Simulation summary

r2SCAN+rVV10 gives AuAmBr6 (C2/m) a gold electric field gradient (Vzz) of -8.33 ×10²¹ V/m², a quadrupole asymmetry parameter for gold of 0.50, an unsigned quadrupole coupling constant (QCC) of Au of 110 MHz and a maximum gold nuclear quadrupole resonance (NQR) frequency of 57.4 MHz.
DFT-r2SCAN predicts that Ca4Au2Ge (R-3m) has a gold electric field gradient (Vzz) of -2.69 ×10²¹ V/m², a quadrupole asymmetry parameter for gold of 0.00, an unsigned quadrupole coupling constant (QCC) of Au of 35.5 MHz and a maximum gold nuclear quadrupole resonance (NQR) frequency of 17.8 MHz.
DFT-r2SCAN gives Li2IrCuH6 (P-3m1) an iridium electric field gradient (Vzz) of 7.48 ×10²¹ V/m² and a quadrupole asymmetry parameter for iridium of 0.00.
DFT-r2SCAN predicts that Hf2AuSb3 (P-4m2) has a hafnium electric field gradient (Vzz) of -1.31 ×10²¹ V/m², a quadrupole asymmetry parameter for hafnium of 0.70, an unsigned quadrupole coupling constant (QCC) of Hf of 107 MHz, a maximum hafnium nuclear quadrupole resonance (NQR) frequency of 21.7 MHz, a gold electric field gradient (Vzz) of 17.0 ×10²¹ V/m² and a quadrupole asymmetry parameter for gold of 0.00.